DFT results

formula & space group & functional & principal component of the electric field gradient at the carbon site [×10²¹ V/m²] & electric field gradient asymmetry η at the carbon nucleus \\
\hline
CLa$_5$O$_4$ & Immm & r2SCAN meta-GGA & 0.77 & 0.44 \\